C2H3HgClN (P2_1/m); TASK; electronic density of states near the Fermi level (within about 0.4 eV): 0.066 states/eV per atom
Fr2AsOF5 (I4mm); r2SCAN+D3(BJ); volume per atom: 21.4 A^3/atom
Na2H4AlO4Cl (P4/nmm); MACE-MPA-0+D3(BJ) (machine-learned potential); volume per atom: 11.8 A^3/atom
VS2 (P6_3mc); BEEF-vdW; computed VBM–CBM gap: 0.00 eV
FeNi3 (Pmmn), -1% (001) biaxial strain; PBEsol+DMFT; maximum PM-phase persistent d-shell moment: 2.392 μ_B; largest unscreened (instantaneous) d-shell local moment: 2.669 μ_B
Zn3HgSTe3 (R3m), +0.75% (0001) biaxial strain; r2SCAN meta-GGA; strain-induced change in total energy: 0.837 meV/atom; average in-plane stress (tensile positive): 0.693 GPa
ScCoY3S7 (P6_3), at the lattice parameters of Y3CoAlS7; PBEsol+DMFT (remark: doubtful: the run may have ended in a false, metastable or unconverged electronic or spin state); maximum PM-phase persistent d-shell moment: 0.825 μ_B; largest unscreened (instantaneous) d-shell local moment: 1.484 μ_B; quasiparticle mass enhancement factor m*/mb: 2.075
TlPtMnTi (F-43m); TASK (remark: doubtful); electronic density of states near the Fermi level (within about 0.2 eV): 0.990 states/eV per atom; mean Fermi speed: 3.204 10⁵ m/s; spin polarization P close to the Fermi level: -64.84 %; largest single-site spin moment (m_max): 4.016 μ_B
C6Br6 (P2_1/c); HSE06+D3(BJ); computed VBM–CBM gap: 3.73 eV
GaNi12Fe2Ge (I4/mmm); r2SCAN meta-GGA; net spin moment: 0.78 μ_B/atom
Ga4Pb4GeS12 (P-42_1c), +2.4% (001) biaxial strain; DFT (PBEsol); wavenumber of the lowest-lying optical phonon at the Brillouin zone centre (negative if imaginary): 24.18 cm-1
Ag3V (I4/mmm); r2SCAN meta-GGA (remark: not the ground state); volume per atom: 17.1 A^3/atom